Q: What does PW91 give for a two-dimensional (2D) nanosheet of CrTe₂ (remark: not the ground state)?
A: The DOS within ~0.2 eV of EF is 0.661 states/eV per atom, the spin polarization near EF is 70.71 % and the maximum spin magnetic moment on a single atom is 2.629 μB.

Task: estimate the r²SCAN result for Au₃Cu₃Sn₂ (#187).
Answer: DOS within ~0.2 eV of EF 0.252 states/eV per atom

Q: What does PBE give for TiTaGe2 (Pmm2) (+1.2% biaxial strain in the (001) plane)?
A: The DOS within ~0.2 eV of EF is 0.448 states/eV per atom and the mean Fermi speed is 6.137 10⁵ m/s.

Q: What does r²SCAN give for Ag₂AuCu₃Sn₂ (#6)?
A: The DOS within ~0.2 eV of EF is 0.249 states/eV per atom.

Task: estimate the GFN1-xTB (tight binding) result for a sheet of NbSe2 (-1.5% biaxial strain in its plane).
Answer: DOS within ~0.2 eV of EF 1.643 states/eV per atom, strain energy Es 2.152 meV/atom and mean normal membrane stress (tension positive) -0.605 N/m

Task: estimate the PBE result for WRe7 (Pmmm).
Answer: DOS within ~0.2 eV of EF 0.814 states/eV per atom

Q: What does revPBE give for Fe (#225) (remark: doubtful)?
A: The DOS within ~0.2 eV of EF is 1.718 states/eV per atom, the mean Fermi speed is 3.560 10⁵ m/s, the VRH shear modulus G is 175.5 GPa, the aggregate Young's modulus Y (VRH) is 436.3 GPa, the elastic stiffness constant C11 is 422.0 GPa and the elastic stiffness constant C12 is 213.1 GPa.
Measurements on Fe (Im-3m) find a Young's modulus of 206 GPa (commercially pure). Measurements on Fe (α, Im-3m) find a shear modulus of 82 GPa (293 K).

Q: What does r²SCAN give for AgCuSn (I4/mmm) (+1% uniaxial strain along [110])?
A: The DOS within ~0.2 eV of EF is 0.309 states/eV per atom, the strain energy Es is 0.531 meV/atom and the uniaxial tensile stress (negative in compression) is 0.710 GPa.

Task: estimate the rVV10 result for BiCu (#194).
Answer: DOS within ~0.2 eV of EF 0.429 states/eV per atom and mean Fermi speed 8.372 10⁵ m/s

Q: What does PBEsol give for NbRu₄TaTi₂ (#123) (+2% biaxial strain in the (001) plane)?
A: The DOS within ~0.2 eV of EF is 0.861 states/eV per atom, the strain energy Es is 11.53 meV/atom and the mean in-plane normal stress in the tension-positive convention is 6.440 GPa.

Task: estimate the PBEsol result for AgAuNi₄Sn₂ (#123) (+1.5% biaxial strain in the (001) plane).
Answer: DOS within ~0.2 eV of EF 0.581 states/eV per atom

Task: estimate the MS2 result for HgNSbZr (#156) (on the lattice of HgTiNSb) (remark: doubtful).
Answer: DOS within ~0.2 eV of EF 0.177 states/eV per atom

Q: What does LDA give for Co₂PdPtSi₄ (#6)?
A: The DOS within ~0.2 eV of EF is 0.271 states/eV per atom.

Q: What does PW91 give for Si₂Ta₂TiZr (#38)?
A: The DOS within ~0.2 eV of EF is 0.861 states/eV per atom.

Task: estimate the LAK result for Ta2Mo2TiC5 (I4/mmm).
Answer: DOS within ~0.2 eV of EF 0.398 states/eV per atom

Q: What does PW91 give for As₂CoNi (#164) (-1.6% uniaxial strain along [11-20])?
A: The DOS within ~0.2 eV of EF is 0.673 states/eV per atom and the mean Fermi speed is 4.339 10⁵ m/s.